Simulation summary

Ta3WMo4N4 in P4mm, no. 99, -0.75% (001) biaxial strain; PBEsol; strain perpendicular to the (001) plane 0.630 %
GePbCSn in P-4m2, no. 115, -0.8% (001) biaxial strain; PBE; strain perpendicular to the (001) plane 1.056 %
HfO2 in P42/nmc, -3.6% biaxial strain in the (001) plane; PBEsol; strain perpendicular to the (001) plane 1.992 %
ordered In0.5Ga0.5N in P-4m2, no. 115, +0.5% (001) biaxial strain; PBEsol; strain perpendicular to the (001) plane -0.598 %
Ba3ZrTi2O9 in P4/mmm, no. 123, -1% (001) biaxial strain; PBEsol; strain perpendicular to the (001) plane 0.630 %
CuAu-ordered In0.5Ga0.5Sb in P-4m2, no. 115, -1% (001) biaxial strain; LDA; strain perpendicular to the (001) plane 1.034 %
ordered Sc0.6Ga0.2Al0.2N in I4mm, no. 107, -0.75% (001) biaxial strain; r2SCAN; strain perpendicular to the (001) plane 0.545 %
α-tin(II) oxide in P4/nmm, no. 129, +1.5% (001) biaxial strain; PBE+D3(BJ); strain perpendicular to the (001) plane -1.031 %
ordered CuIn0.5Al0.5S2 in I-4, no. 82, -1% (001) biaxial strain; PBE; strain perpendicular to the (001) plane 1.241 %
Co2HfSi2 in I4/mmm, no. 139, -4.5% (001) biaxial strain; PBE; strain perpendicular to the (001) plane 3.581 %
AgCuAl6 in P4/mmm, no. 123, +0.8% (001) biaxial strain; LDA; strain perpendicular to the (001) plane -0.594 %
Ba2Bi in I4/mmm, no. 139, +1% (001) biaxial strain; PBE; strain perpendicular to the (001) plane -0.445 %
YInN2 in P4/mmm, no. 123, +1% (001) biaxial strain; PBEsol; strain perpendicular to the (001) plane -0.650 %
chalcopyrite CuGaSe2 in I-42d, -1.5% biaxial strain in the (001) plane; LDA; strain perpendicular to the (001) plane 1.844 %
CdHgBr4 in P-4m2, +1.5% biaxial strain in the (001) plane; PBE+D3(BJ); strain perpendicular to the (001) plane -2.514 %
NiCu2Zn in P4/mmm, no. 123, -0.8% (001) biaxial strain; PBEsol; strain perpendicular to the (001) plane 0.938 %
Ni6TlAlN2 in P4/mmm, no. 123, +1.5% (001) biaxial strain; PBEsol; strain perpendicular to the (001) plane -1.454 %
SmCo2Ge2 in I4/mmm, no. 139, -2.4% (001) biaxial strain; PBEsol; strain perpendicular to the (001) plane 2.677 %
InGa2As3 in I-4m2, +1.2% biaxial strain in the (001) plane; PBEsol; strain perpendicular to the (001) plane -1.224 %
elemental iron (Fe) in I4/mmm, no. 139, -1.5% (001) biaxial strain; PBE; strain perpendicular to the (001) plane 1.200 %
Hf2Au in I4/mmm, no. 139, +1.5% (001) biaxial strain; PBEsol; strain perpendicular to the (001) plane -1.986 %
Au2PdIn in P4/mmm, no. 123, -3% (001) biaxial strain; PBEsol; strain perpendicular to the (001) plane 5.268 %
V5B2Si T2 phase, -2% (001) biaxial strain; r2SCAN; strain perpendicular to the (001) plane 1.166 %
cobalt distannide (CoSn2) in I4/mcm, no. 140, +1.5% (001) biaxial strain; PBEsol; strain perpendicular to the (001) plane -0.878 %
ordered FeS0.5Se0.5 in P4/nmm, no. 129, +1.5% (001) biaxial strain; rev-vdW-DF2 (remark: doubtful); strain perpendicular to the (001) plane -1.627 %
ScInAlN3 in I4mm, no. 107, +0.5% (001) biaxial strain; PBEsol; strain perpendicular to the (001) plane -0.411 %
Sr3Ru2O5Br2 in I4/mmm, no. 139, -1.5% (001) biaxial strain; PBEsol; strain perpendicular to the (001) plane 3.664 %
ordered Zr0.5Ti0.5O2 in I-4m2, no. 119, +0.8% (001) biaxial strain; PBE; strain perpendicular to the (001) plane -1.029 %
rutile tin(IV) oxide in P4_2/mnm, no. 136, +3% (001) biaxial strain; PBEsol; strain perpendicular to the (001) plane -1.881 %
rutile germanium(IV) oxide in P4_2/mnm, no. 136, +1% (001) biaxial strain; PBEsol; strain perpendicular to the (001) plane -0.599 %
Y2O2Te in I4/mmm, +1% biaxial strain in the (001) plane; PBEsol; strain perpendicular to the (001) plane -0.658 %
ordered Hf0.6Zr0.4O2 in I4/mmm, no. 139, +1.5% (001) biaxial strain; r2SCAN; strain perpendicular to the (001) plane -0.507 %